First-principles data

At the DFT (PBEsol) level, Li₇Nb₁₂N₂₄ (P-1, #2) shows a wavenumber of the lowest-lying optical phonon at the Brillouin zone centre (negative if imaginary) of 38.11 cm^-1.